Simulation summary

Formula, Symmetry, Functional, Modulus of rigidity (G) [GPa], Elastic modulus (E) [GPa], Poisson's coefficient ν, Density ρ [g/cm³], B [GPa], Ranganathan–Ostoja-Starzewski anisotropy index, measured
Ba2SnP2, "P21/c, #14", r2SCAN+rVV10, 22.4, 56.3, 0.26, 4.80, 38.8, 1.3, -
AgVO3, "R-3, #148", r²SCAN, 31.9, 88.0, 0.38, 5.79, 117, 2.2, AgVO3 (orthorhombic): density = 5200 kg/m³
C4H6N2O7SSr, "P-1, #2", r2SCAN+rVV10, 11.7, 31.2, 0.33, 2.30, 27.7, 4.5, -
BaFe2(SeO3)4, "P2/c, #13", r2SCAN+U, 25.6, 66.1, 0.29, 4.45, 52.5, 0.50, -
LaRu6Ge3Si, "P-6m2, #187", r²SCAN, 91.2, 238, 0.30, 9.63, 202, 0.20, -
FeIr3, "Cmmm, #65", r²SCAN, 171, 434, 0.27, 19, 313, 0.57, "FeIr3 (chengdeite, Pm-3m): density = 19.3 g/cm³ (X-ray density)"
Sr7Ni, C2/c, r²SCAN, 8.0, 20.0, 0.25, 2.81, 13.1, 0.43, -
AcCl3, "P63/m, #176", r2SCAN+rVV10, 16.9, 43.1, 0.28, 4.84, 31.0, 0.84, "density = 4.81 g/cm³ (hexagonal, 293 K)"
CaVRh2, "P4/mmm, #123", r²SCAN, 52.0, 137, 0.32, 7.44, 123, 0.12, -
Ca3Ga2P4, "Pnnm, #58", r²SCAN, 39.0, 95.3, 0.22, 3.21, 53.5, 0.75, "Ca3Ga2P4 (monoclinic, C2/c): density = 3.174 g/cm³ (single crystal, 200 K, X-ray density)"
Sc8CuAg2, C2/m, r²SCAN, 35.8, 92.1, 0.28, 4.45, 71.1, 0.29, -
LaAl(BO3)2, "R-3, #148", r²SCAN, 61.7, 164, 0.33, 4.46, 154, 3.1, -
Y2MgCBi, "P4/mmm, #123", r²SCAN, 57.4, 139, 0.21, 6.42, 81.4, 0.05, -